When a Mg_{Hf} center in o-HfO2 (space group Pca21) (M_tot = 1 μ_B at q = +1, M_tot = 0 μ_B at q = 0, metastable state at q = 0) is calculated with r2SCAN (remark: the same atoms are lower as another defect; this method missed its lab check), the E(0/+1) - E_VBM is 0.23 eV and the E_CBM - E(0/+1) is 4.71 eV.
We ran HISS on a vacancy of O next to interstitial H in HfZrO4 (space group Pc) (on the O site with 2 Hf + 1 Zr neighbours at a mean 2.11 Å, net spin 0 μB at charge +3 and 1 μB at charge +2) (remark: one charge is never the lowest (negative U); the pair isn't bound at some charges; this method missed its lab check) and found that its E(+2/+3) - E_VBM is 4.35 eV and its E_CBM - E(+2/+3) is 2.14 eV.
We ran HSE06 on C on Al's site in GaAl7N8 (space group Cm) (an ordered alloy, on the 4b site with 4 N neighbours at a mean 1.89 Å) (remark: a charge may not be stable; the host's gap may be too narrow; this method missed its lab check) and found that its E(-3/-1) - E_VBM is 5.03 eV and its E_CBM - E(-3/-1) is 0.19 eV.
We ran DD-r2SCAN on the (Mg_{Sc}–N_{O}) defect complex in cubic Sc2O3 (lowest-energy configuration for each charge state) (remark: not checked against measurements) and found that its E(+1/+2) - E_VBM is 2.67 eV, its pressure coefficient of the (+2/+1) transition level relative to the valence band maximum is -24 meV/GPa and its d[E_C − ε(+2/+1)]/dP is 32 meV/GPa.
We ran DD-RSH-CAM on a Pt_{i} center in LiNbO3-type LiTaO3 (remark: a lower state may be missing; spin-orbit coupling matters here, and is left out; less sure for a partly filled d or f shell; a charge may not be stable; this method missed its lab check) and found that its E(-1/0) - E_VBM is 5.70 eV, its E_CBM - E(-1/0) is 0.84 eV, its E(-2/-1) - E_VBM is 5.90 eV and its E_CBM - E(-2/-1) is 0.64 eV.
We ran r2SCAN+rVV10 with HSE06 band edges + a hydrogenic model with r2SCAN's band mass on I on S's site in Ge4SeS3 (space group P-1) (an ordered alloy, on the 2i site with 3 Ge neighbours at a mean 2.43 Å) (remark: this method missed its lab check) and found that its E(0/+1) - E_VBM is 1.59 eV and its E_CBM - E(0/+1) is 0.03 eV.
We ran r2SCAN with HSE06 band edges on a Mn_{i} center in tetragonal perovskite BaTiO3 (remark: the perfect host is probably unstable at 0 K; a lower state may be missing; less sure for a partly filled d or f shell; the host's gap is unsure) and found that its E(+2/+3) - E_VBM is 2.76 eV and its E_CBM - E(+2/+3) is 0.54 eV.
When a Ga_{As} center in cubic GaAs (lowest-energy configuration for each charge state) is calculated with DD-r2SCAN, the E(-2/-1) - E_VBM is 0.74 eV, the pressure coefficient of the (-1/-2) transition level relative to the valence band maximum is 9 meV/GPa and the d[E_C − ε(-1/-2)]/dP is 105 meV/GPa.
We ran HISS on a Cr_{Ti} center in rutile (TiO2) (spin magnetic moments of 1 and 2 μB in charge states +1 and 0, respectively) (remark: depends on the cell's size; this method missed its lab check) and found that its E(0/+1) - E_VBM is 0.79 eV and its E_CBM - E(0/+1) is 3.37 eV.
We ran r2SCAN on Mg on Si's site next to interstitial C in 4H-SiC (space group P63mc) (on the quasi-cubic site of Si, net spin 1 μB at charge +1 and 0 μB at charge 0, in a metastable form at charge +1) (remark: one charge would lose its carrier to a band; this method missed its lab check) and found that its E(0/+1) - E_VBM is -0.01 eV and its E_CBM - E(0/+1) is 2.62 eV.
We ran HSE06 on an Y_{Nb} center in ferroelectric LiNbO3 (remark: the host's gap is unsure) and found that its E(-2/0) - E_VBM is 1.53 eV and its E_CBM - E(-2/0) is 3.60 eV.
When the (Al_{Ga}–Be_{Ga}) defect complex in wurtzite GaN (space group P63mc) (spin magnetic moments of 1 and 0 μB in charge states 0 and -1, respectively) is calculated with r2SCAN (remark: one charge would lose its carrier to a band; this method missed its lab check), the E(-1/0) - E_VBM is -0.05 eV and the E_CBM - E(-1/0) is 2.41 eV.
When a Pt_{Si} center in orthorhombic Si2CN4 (space group Aea2) is calculated with HSE06 (remark: spin-orbit coupling matters here, and is left out; less sure for a partly filled d or f shell; the host's gap may be too narrow), the E(0/+1) - E_VBM is 0.62 eV, the E_CBM - E(0/+1) is 5.16 eV, the E(-1/0) - E_VBM is 2.17 eV, the E_CBM - E(-1/0) is 3.62 eV, the E(-2/-1) - E_VBM is 3.51 eV and the E_CBM - E(-2/-1) is 2.28 eV.
When K on Si's site in Si2ON2 (space group Cmc21) is calculated with DD-RSH-CAM (remark: the host's gap may be too wide), the E(0/+1) - E_VBM is 2.27 eV, the E_CBM - E(0/+1) is 5.85 eV, the E(-1/0) - E_VBM is 2.99 eV and the E_CBM - E(-1/0) is 5.14 eV.
We ran r2SCAN with HSE06 band edges + a hydrogenic model with r2SCAN's band mass on a Li_{i} center in Aurivillius-phase SrBi2Ta2O9 (space group Cmc21) (remark: a lower state may be missing; the host's gap is unsure) and found that its E(0/+1) - E_VBM is 3.77 eV and its E_CBM - E(0/+1) is 0.00 eV.
We ran HSE06 on a K_{i} center in ζ-Nb2O5 (remark: a lower state may be missing; not converged with the cell's size; the host's gap is unsure; this method missed its lab check) and found that its E(0/+1) - E_VBM is 3.97 eV and its E_CBM - E(0/+1) is 0.12 eV.
We ran r2SCAN with HSE06 band edges on a Nb_{Y} center in monoclinic YAl3N4 (space group Cm) (ordered phase of the alloy) (remark: less sure for a partly filled d or f shell; the host's gap may be too narrow) and found that its E(+1/+2) - E_VBM is 2.70 eV, its E_CBM - E(+1/+2) is 1.01 eV, its E(0/+1) - E_VBM is 3.19 eV and its E_CBM - E(0/+1) is 0.52 eV.
We ran r2SCAN+rVV10 with spin–orbit coupling on 2H-MoTe2 (monolayer, free-standing), defect: NH2_Te (remark: the same atoms are lower as another defect; such values missed their lab check) and found that its E(-1/0) - E_VBM is 1.10 eV, its E_CBM - E(-1/0) is -0.07 eV, its absolute (0/-1) transition level (vacuum level = 0) is -3.84 eV, its E(-2/-1) - E_VBM is 1.66 eV, its E_CBM - E(-2/-1) is -0.62 eV and its absolute (-1/-2) transition level (vacuum level = 0) is -3.29 eV.
When F on O's site next to Hf on Si's site in alpha-quartz SiO2 (space group P3221) (net spin 1 μB at charge 0 and 0 μB at charge -1, in a metastable form at charge 0) is calculated with DD-r2SCAN (remark: one charge is never the lowest (negative U); it has rearranged away from the named sites), the E(-1/0) - E_VBM is 6.19 eV and the E_CBM - E(-1/0) is 4.39 eV.
When Pd on Sb's site in orthorhombic Sb2Se3 (space group Pnma) (on the 4c site with 5 Se neighbours at a mean 2.84 Å) is calculated with DD-RSH-CAM (remark: less sure for a partly filled d or f shell; a charge may not be stable), the E(-3/-1) - E_VBM is 1.10 eV and the E_CBM - E(-3/-1) is 0.27 eV.
We ran DD-RSH-CAM + a hydrogenic model with r2SCAN's band mass on a Ca_{Bi} center in rhombohedral Bi2Se3 (space group R-3m) (remark: spin-orbit coupling matters here, and is left out; this method missed its lab check) and found that its E(-1/0) - E_VBM is 0.00 eV and its E_CBM - E(-1/0) is 0.75 eV.
When a Se_{C} center in cubic diamond (C) (M_tot = 0 μ_B at q = 0, M_tot = 1 μ_B at q = -1, metastable state at q = 0) is calculated with DD-r2SCAN, the E(-1/0) - E_VBM is 5.33 eV and the E_CBM - E(-1/0) is 0.26 eV.
When an Ir_{Ti} center in rhombohedral ordered PbZr0.5Ti0.5O3 (space group R3m) is calculated with r2SCAN with HSE06 band edges (remark: spin-orbit coupling matters here, and is left out; less sure for a partly filled d or f shell; a charge may not be stable; the host's gap is unsure), the E(+2/+3) - E_VBM is 0.29 eV and the E_CBM - E(+2/+3) is 3.59 eV.
When the (Ca_{Al}–V_{Al}) defect complex in w-AlN (spin magnetic moments of 0 and 1 μB in charge states 0 and -1, respectively) is calculated with DD-r2SCAN, the E(-1/0) - E_VBM is 2.44 eV and the E_CBM - E(-1/0) is 4.20 eV.